- reaction IrF2* + H* → IrF* + HF* on the Ir(100) surface: rev-vdW-DF2 r(Ir···F) of the scissile bond in the transition structure 2.10 Å, d(F–H) at the transition state for the incipient bond 1.44 Å, magnitude of the imaginary frequency at the transition state in the rigid-slab approximation 526 cm⁻¹, net Bader charge of the adsorbate at the transition state -0.17 e, ZPE difference between transition state and initial state -0.04 eV